According to SevenNet-l3i5 (machine-learned potential), FeNi (P4/mmm, No. 123) (on the lattice of FePd) (remark: without LO-TO splitting) has a top optical phonon of 55 cm⁻¹. At the PET-MAD-S 1.6 (machine-learned potential) level, YGa2InN4 (I-4m2) (remark: without LO-TO splitting) shows a top optical phonon of 642 cm⁻¹.